Calculated properties

crystal	space group	case	functional	result	experimental value
As₂Ga₃InSb₂	#156	+3.6% axial strain in the [11̄00] direction	DFT-r2SCAN	elastic strain energy 8.378 meV/atom; stress along the uniaxial loading direction (positive for tension) 2.737 GPa	-
Co₅Mn₄	#139	-	optB88-vdW	DOS near E_F (about ±0.2 eV) 1.007 states/eV per atom; spin polarisation near the Fermi level 18.34 %; largest local magnetic moment (spin contribution) 2.980 μB	-
Al₇Ti	#225	(001) in-plane biaxial strain of +2%	PET-OMat-S (machine-learned potential)	elastic strain energy 5.595 meV/atom; mean in-plane stress (negative in compression) 2.491 GPa	-
fcc argon	#225	-	HSE06+D3	calculated smallest direct gap 10.20 eV; median ħω of optical transitions 16.78 eV	band gap 14.2 eV (fcc)